DFT-r2SCAN run on Y2Ir3In (R-3m) finished: modulus of rigidity = 62 GPa, E = 166 GPa
r²SCAN+U run on Cu2Ni3O5 (C2/m) finished: modulus of rigidity = 77 GPa, E = 202 GPa
r²SCAN+rVV10 run on 1T-molybdenum disulphide (P-3m1) finished: modulus of rigidity = 38 GPa, E = 92 GPa [experiment: MoS2 (phase not stated): Young's modulus 270 GPa (ultrathin 2D layer)]
DFT-r2SCAN run on Mn3Pt (P63/mmc) finished: modulus of rigidity = 66 GPa, E = 167 GPa
DFT-r2SCAN run on LiBa3Ni2N3 (Cccm) finished: modulus of rigidity = 29 GPa, E = 75 GPa
DFT-PBEsol run on Pd3Pb (Pm-3m) finished: modulus of rigidity = 55 GPa, E = 147 GPa
DFT-r2SCAN run on MnFe3PdB4 (P42mc) finished: modulus of rigidity = 141 GPa, E = 349 GPa
DFT-r2SCAN run on ZrNH (Pnma) finished: modulus of rigidity = 150 GPa, E = 367 GPa
DFT-r2SCAN run on LiTaNb2N4 (Pnnm) finished: modulus of rigidity = 202 GPa, E = 488 GPa
DFT-r2SCAN run on TaMoMn4 (P63mc) finished: modulus of rigidity = 107 GPa, E = 245 GPa
r²SCAN+rVV10 run on LaPtSi (I41md) finished: modulus of rigidity = 40 GPa, E = 108 GPa
r²SCAN+U run on Li4Ni3Pd3Nb2O16 (P1) finished: modulus of rigidity = 62 GPa, E = 162 GPa
r²SCAN+rVV10 run on CrThS3 (Pnma) finished: modulus of rigidity = 41 GPa, E = 105 GPa
DFT-r2SCAN run on CdZn4Te5 (I-4m2) finished: modulus of rigidity = 22 GPa, E = 57 GPa
DFT-r2SCAN run on Ba3Gd2O7 (I4/mmm) finished: modulus of rigidity = 49 GPa, E = 126 GPa
r²SCAN+U run on CrRuO4 (C2/m) finished: modulus of rigidity = 106 GPa, E = 276 GPa
DFT-r2SCAN run on NiCoS4 (P21/c) finished: modulus of rigidity = 70 GPa, E = 171 GPa
DFT-r2SCAN run on SLAO (I4mm) finished: modulus of rigidity = 90 GPa, E = 228 GPa
DFT-r2SCAN run on Hf25Zr6FeC32 (Pm-3m) finished: modulus of rigidity = 183 GPa, E = 438 GPa
r²SCAN+rVV10 run on CuZnIn (Imma) finished: modulus of rigidity = 22 GPa, E = 61 GPa
r²SCAN+U run on AgMnFeO4 (P2/c) finished: modulus of rigidity = 27 GPa, E = 75 GPa
r²SCAN+U run on PbCuO2 (Imma) finished: modulus of rigidity = 31 GPa, E = 85 GPa
DFT-PBEsol run on Ta2WC2 (I4/mmm) finished: modulus of rigidity = 175.5 GPa, E = 444 GPa
DFT-r2SCAN run on LaBiO4 (P21/c) finished: modulus of rigidity = 65 GPa, E = 168 GPa